DFT results

At the DFT-PBEsol level, a neutral Cs_Ag center in cubic Cs2LuAgCl6 (Fm-3m, No. 225) (40-site supercell, all Δμ = 0 relative to the elemental phases) shows a formation enthalpy of -1.8 eV.